Computed values

compound, space group, theory, monolayer thickness t (top to bottom atomic plane) [angstrom], relaxation strain of the exfoliated layer [%], bulk interlayer spacing [angstrom], shortest interlayer contact [angstrom]
rhombohedral BiSbTe3, No. 160, r2SCAN+rVV10, 7.47, -0.5, 10.42, 3.90